formula	symmetry	method	result
GaC3H7S2	P-1	r²SCAN+rVV10	average Bader charge of Ga 1.26 e; average Bader charge of C -0.21 e; average Bader charge of H 0.05 e; average Bader charge of S -0.51 e
Rb2MnMoN4	C2	r2SCAN	average Bader charge of Rb 0.82 e; average Bader charge of Mn 1.59 e; average Bader charge of Mo 2.12 e; average Bader charge of N -1.34 e
ThRu4Sb12	Im-3	r2SCAN	average Bader charge of Th 1.82 e; average Bader charge of Ru -0.55 e; average Bader charge of Sb 0.03 e
Na5V3F14	Cccm	r²SCAN+U	average Bader charge of Na 0.92 e; average Bader charge of V 2.11 e; average Bader charge of F -0.78 e
CaCrIrO6	P-31c	r2SCAN	average Bader charge of Ca 1.67 e; average Bader charge of Cr 2.08 e; average Bader charge of Ir 2.22 e; average Bader charge of O -1.00 e
Hf6Fe5Rh	Immm	r2SCAN	average Bader charge of Hf 1.33 e; average Bader charge of Fe -1.23 e; average Bader charge of Rh -1.83 e
Ra2Mg3H10	C2/m	r2SCAN	average Bader charge of Ra 1.49 e; average Bader charge of Mg 1.66 e; average Bader charge of H -0.80 e
CaMg3Zn8	R3m	r2SCAN	average Bader charge of Ca 1.28 e; average Bader charge of Mg 1.52 e; average Bader charge of Zn -0.73 e
SrCoNiGe2	I-4m2	r2SCAN	average Bader charge of Sr 1.38 e; average Bader charge of Co -0.11 e; average Bader charge of Ni -0.30 e; average Bader charge of Ge -0.49 e
Rh7Zn	Fm-3m	r2SCAN	average Bader charge of Rh -0.09 e; average Bader charge of Zn 0.61 e
Nb2Al	P42/mnm	r2SCAN	average Bader charge of Nb 0.15 e; average Bader charge of Al -0.31 e
Y4CNSe2	P2/m	r2SCAN	average Bader charge of Y 1.82 e; average Bader charge of C -2.35 e; average Bader charge of N -2.03 e; average Bader charge of Se -1.45 e